First-principles data

| formula | functional | remark | reaction enthalpy at 298 K [kJ/mol] |
|---|---|---|---|
| TaCl5 + Al(N(CH3)2)3 → Ta(N(CH3)2)Cl4 + Al(N(CH3)2)2Cl (ligand exchange, gas phase) | PW6B95-D3(BJ)//ωB97X-D3(BJ) | not checked against measurements | -75.0 |